First-principles data

Br4NaTl (P212121, #19) by r2SCAN+rVV10 -> theoretical density 4.80 g/cc, cohesive energy of the solid 2.54 eV/atom
Zr2GeN4 (I-42d) by DFT-r2SCAN -> calculated direct band gap 2.04 eV
NiPtS2 (P42/m, #84) by r2SCAN+rVV10 -> theoretical density 8.40 g/cc, decomposition energy (negative if stable) 81 meV/atom, cohesive energy of the solid 4.73 eV/atom, Fermi-level density of states 0.08 per eV per atom
Bi2Mn2Pd (P2/m, #10) by r2SCAN+rVV10 -> largest atomic magnetic moment 3.98 μ_B, saturation magnetization 0.00 T, magnitude of the spin polarization at the Fermi level 0.00 %, magnetic energy difference ΔE = E_other − EFM (lowest-energy other order) -248 meV per magnetic atom